With Meep, on r2SCAN, we obtain for MnCo₃Si₄ (R3, no. 146) a WGP extinction ratio at 248 nm of 43.6 dB and a wire-grid polarizer transmittance at 248 nm of 37 %. Calculations on Ce₃BiTe₂ (P3̄m1, no. 164) with r2SCAN+rVV10 yield a total magnetic moment per atom of 0.17 μ_B/atom. Calculations on V3Re (Fm-3m) with r2SCAN (remark: the magnetic order is undecided) yield a total magnetic moment per atom of 0.05 μ_B/atom. Calculations on titanium oxysulfate (C2/c, no. 15) with r2SCAN+rVV10 yield a compression modulus of 79 GPa.